Calculated properties

formula, space group, system, theory, remark, result
intermetallic Hf₂PdCu, P4/mmm, -, GAM, -, density of states within about 0.4 eV of the Fermi level 0.972 states/eV per atom
niobium nickel silicide NbNi₂Si₂, I4/mmm, "Ni-site Cu, on 1 of 10 sublattice sites", TM, -, density of states within about 0.4 eV of the Fermi level 0.491 states/eV per atom
intermetallic GdAuCu₄, F4̄3m, -, HLE17, -, density of states within about 0.4 eV of the Fermi level 1.135 states/eV per atom; spin polarisation near the Fermi level -67.75 %; largest spin moment on one atom 6.596 μB
intermetallic Hf₅IrNi₂, Fmmm, "neutral missing Hf atom (15-fold site), 32 atoms/cell", DFT-LDA, -, density of states within about 0.4 eV of the Fermi level 1.010 states/eV per atom
intermetallic Au₂CuSn₃, Cmcm, "Au-site Pt, doped with 12.5% platinum", DFT-LDA, -, density of states within about 0.4 eV of the Fermi level 0.367 states/eV per atom
A15 Mo₃Al, Pm3̄n, "Mo-site Co, doped with 16.7% cobalt", r2SCAN meta-GGA, -, density of states within about 0.4 eV of the Fermi level 0.580 states/eV per atom; spin polarisation near the Fermi level 3.16 %; net spin moment of the cell 1.562 μB; largest spin moment on one atom 1.488 μB
intermetallic LaCo₂, Fd3̄m, "Co-site Rh, doped with 6.25% rhodium", GGA-PBEsol, doubtful, density of states within about 0.4 eV of the Fermi level 1.305 states/eV per atom; spin polarisation near the Fermi level -33.74 %
Ag2CuAl, P4mm, "Zn substituting for Al, 1 in 8", optPBE-vdW, -, density of states within about 0.4 eV of the Fermi level 0.263 states/eV per atom
Cu3AlTe4, P-43m, "Ga substituting for Al, 1 in 4", r²SCAN+rVV10, -, density of states within about 0.4 eV of the Fermi level 0.454 states/eV per atom
yttrium platinum aluminum silicide Y₃PtAl₃Si₂, P6̄2m, -, HISS, -, density of states within about 0.4 eV of the Fermi level 0.297 states/eV per atom
WGeSi, P4mm, -, SOGGA11, -, density of states within about 0.4 eV of the Fermi level 0.181 states/eV per atom
V3AlC2, P63/mmc, "neutral Al-on-V antisite (3-fold site), 48-atom cell", GGA-PBEsol, -, density of states within about 0.4 eV of the Fermi level 0.484 states/eV per atom